DFT results

compound, symmetry, system, theory, density of states within about 0.2 eV of the Fermi level [states/eV per atom], spin polarisation near the Fermi level [%], largest spin moment on one atom [μB]
Co₃Pt, No. 139, uniaxial [001] strain of -1.5%, BEEF-vdW, 1.079, -76.03, 1.765